formula & system & theory & proportion of the orbital vacated on vertical ionisation lying outside the occupied shells of the free atoms [%] & RMS radius of the vertically ionized orbital [Å] \\
\hline
gaseous Mg(SiMe3)Cl & name: chloro(trimethylsilyl)magnesium & ωB97M-V//ωB97X-D3(BJ) & 6 & 2.1 \\